Computed values

At the PBE0 level, Al1 C1 O1 Sc1 (P6₃mc, No. 186) shows a net magnetization of 0.00 μ_B/atom.
According to r²SCAN+rVV10, potassium niobium bromide (K₂Nb₃Br₉) (C2/m, No. 12) has a ΔEf of -1.34 eV/atom.
According to DFT-r2SCAN, zinc tantalum oxide (ZnTa₂O₆) (P4₂/mnm, No. 136) has a mass per unit volume of 8.42 g cm⁻³, an energy above the convex hull of competing phases of 7 meV/atom and an atomization energy per atom of 6.61 eV/atom.
According to DFT-PBEsol, As1 Li1 Si1 Zr1 (P4/nmm, No. 129) has a resistivity of a square wire of width 8 nm at room temperature of 40.6 μΩ·cm.
According to PBEsol, quasi-harmonic to first order, marcasite-type RuP2 (Pnnm) has a direction-averaged linear CTE at room temperature from PBEsol of 4.9 10⁻⁶/K, an average Grüneisen parameter at room temperature (PBEsol) of 1.23, an a-axis thermal expansion coefficient at room temperature (PBEsol) of 6.3 10⁻⁶/K, a CTE along b at room temperature (PBEsol) of 5.2 10⁻⁶/K and a c-axis coefficient of thermal expansion αc at room temperature calculated with PBEsol of 3.1 10⁻⁶/K.
At the DFT-PBEsol level, lithium germanide (Li₇Ge₂) (P3̄m1, No. 164) shows a ΔEf of -0.34 eV/atom.
At the DFT-r2SCAN level, the Ba-Zn-Pb compound BaZnPb (P6₃/mmc, No. 194) (remark: only rough, in a semimetal) shows a ratio of the second-largest to the largest principal plasma energy of 1.
According to DFT-r2SCAN, NaAgBi2S4 (R-3m) has a net magnetization of 0.00 μ_B/atom.
According to r²SCAN, from the optical spectrum, MgCu4In (F-43m) has a free-carrier plasma energy of 6.89 eV.
At the DFT-PBEsol level, CaNiGeH (P4/nmm) (wavelength: 633, thickness: 10) shows a chroma √(a*² + b*²) of 10, a flat-surface solar absorptance of 49 %, a VLT of a 10 nm film of 46 % and a width of the photon-energy interval showing hyperbolic behaviour of 0.49 eV.
According to DFT-r2SCAN, barium silver arsenide (BaAg₂As₂) (I4/mmm, No. 139) has a ΔEf of -0.58 eV/atom.
At the a calculation of effective masses (r²SCAN on HSE06's structure, without spin-orbit coupling) level, zinc-blende BN shows a mean hole effective mass mh* of 0.62 m_e, a m*_DOS,e of 0.88 m_e, a minimum directional electron effective mass of 0.38 m_e, an electron effective mass in the heaviest direction of 0.38 m_e, a vertical energy gap from the conduction band edge to the next band up of 4.91 eV and a hole density-of-states effective mass of 2.16 m_e.
According to DFT-r2SCAN, lutetium protactinium oxide (LuPaO₄) (I4₁/amd, No. 141) has an average volume per atom of 12.5 Å^3/atom.
According to the Bethe-Salpeter equation (on r²SCAN's bands), cesium ruthenium bromide (CsRuBr₃) (P6₃/mmc, No. 194) has a lowest singlet exciton binding energy from the Bethe–Salpeter equation of 1.319 eV and an exciton singlet–triplet splitting of 411.2 meV.
According to r²SCAN+rVV10, from the Fermi surface, calcium indium nitride (CaInN) (P4/nmm, No. 129) has a mean plasma energy ħω_p of 4.81 eV.
At the r²SCAN+D4 level, tungsten molybdenum selenide (WMo₂Se₆) (P6̄m2, No. 187) shows a m*_DOS,e of 3.18 m_e, a smallest vertical gap to the next band up among states near the conduction band edge of 0.01 eV, a minimum directional electron effective mass of 0.63 m_e, an electron effective mass in the heaviest direction of 4.05 m_e, a vertical energy gap from the conduction band edge to the next band up of 0.01 eV and a hole density-of-states effective mass of 2.19 m_e.
At the DFT-r2SCAN level, iron nickel phosphide (FeNiP₄) (P2₁, No. 4) shows an energy above the convex hull of competing phases of 23 meV/atom.
According to DFT-r2SCAN, Zr2NbIn (P4/mmm) has a ΔEf of -0.22 eV/atom.
According to DFT-r2SCAN, the Ba-Mg-Tl compound BaMg₂Tl₂ (I4/mmm, No. 139) has a mass per unit volume of 6.54 g cm⁻³, an energy above the convex hull of competing phases of -24 meV/atom, an atomization energy per atom of 2.28 eV/atom and a D(EF) of 0.45 per eV per atom.
At the DFT-r2SCAN level, barium nickel arsenide (BaNiAs) (P6₃/mmc, No. 194) shows a ΔEf of -0.81 eV/atom.
According to r²SCAN+rVV10, at 0 K, by one route, H2O (P42nm) has a spontaneous polarization of 83.9 μC/cm2.
At the GW (G0W0@r²SCAN) level, NaBaP (P-62m) (start: r²SCAN) shows a calculated VBM–CBM gap of 1.83 eV.
According to r²SCAN+rVV10, Li2MgPH (P4/mbm) has a ΔEf of -0.64 eV/atom.
According to DFT-r2SCAN, the Ho-Pd-Pb compound HoPd₂Pb (Fm3̄m, No. 225) has a ΔEf of -0.76 eV/atom.
According to DFT-PBEsol, the Ti-Re-Tc compound TiReTc (P3̄m1, No. 164) has an average volume per atom of 14.5 Å^3/atom.
At the r²SCAN+rVV10 level, tantalum oxide (Ta₄O₅) (Cmmm, No. 65) shows a flat-surface solar absorptance of 57 %, a plasmonic quality factor −ε1/ε2 at 633 nm of 0.00 and a reflectance at 633 nm of 43 %.
According to DFT-r2SCAN, beta-CaB₄O₇ has a net magnetization of 0.00 μ_B/atom.
According to r²SCAN+rVV10, rubidium thallium selenide (RbTlSe) (Pnma, No. 62) has a mass per unit volume of 5.85 g cm⁻³, an energy above the convex hull of competing phases of -32 meV/atom and an atomization energy per atom of 2.85 eV/atom.
At the DFT-r2SCAN level, ordered Rb₁.₅Na₀.₅Pb₂O₃ (R3, No. 146) shows an average volume per atom of 22.7 Å^3/atom.
At the DFT-HSE06 level, Cd3 Cl6 S8 Ti4 (P3̄, No. 147) shows a calculated minimum direct energy gap of 0.69 eV.
According to DFT-r2SCAN, Ba3 K3 P2 Sb1 (P6̄2m, No. 189) has a clamped-ion dielectric permittivity ε(∞) of 7.24.
According to r²SCAN+rVV10, Mo1 Nb4 Sb2 Te2 (C2/m, No. 12) has an average volume per atom of 21.3 Å^3/atom.